According to derived from AMSET without the carriers' screening of phonons (r²SCAN's bands fitted to HSE06's, with spin-orbit coupling), and from the phonons' Boltzmann equation (r²SCAN), Rh5TlS8 [#2] (temperature: 300) has a peak figure of merit with holes at 600 K for the lattice scaled from 300 K of 0.46.

At the derived from AMSET without the carriers' screening of phonons (r²SCAN's bands fitted to HSE06's, with spin-orbit coupling), and from the phonons' Boltzmann equation (r²SCAN) level, Ru2ZnGa4Ge [P42/m] (temperature: 300) shows a peak figure of merit with holes at 600 K for the lattice scaled from 300 K of 0.7.